First-principles data

HSE06 on r2SCAN+rVV10 geometries gives a substrate-free Hf0.5Zr0.5O2 film with a thickness of 6 cation layers, cut parallel to the (010) plane of the polar Pca21 crystal (1 HF adsorbed for every 27 Å² of each face, alternately stacked Hf and Zr planes, polar direction parallel to c) (remark: not checked against measurements; the bare film is only metastable; sensitive to the arrangement of H) a change in ionisation energy from the bare film (from the bulk band edge, mean of both faces) of 0.48 eV.
HSE06 on r2SCAN+rVV10 geometries predicts that a substrate-free ZrO2 film with a thickness of 8 cation layers, cut parallel to the (101) plane of the polar Pca21 crystal (polar axis [001], 1 added O (peroxo) per side per 37 Å² cell) (remark: not checked against measurements; the bare film is only metastable; it may have no barrier to the lower form; only metastable) has a change in ionisation energy from the bare film (from the bulk band edge, mean of both faces) of 0.53 eV.
HSE06 on r2SCAN+rVV10 geometries predicts that a free-standing (100) film of 6 cation layers cut from antipolar orthorhombic (Pbca) HfO2 (indexed on a 10.0 × 5.2 × 5.0 Å cell, with 2 HF taken up on each face per 26 Å² cell) (remark: not checked against measurements; the bare film is only metastable; sensitive to the arrangement of H) has a change in ionisation energy from the bare film (from the bulk band edge, mean of both faces) of 0.23 eV.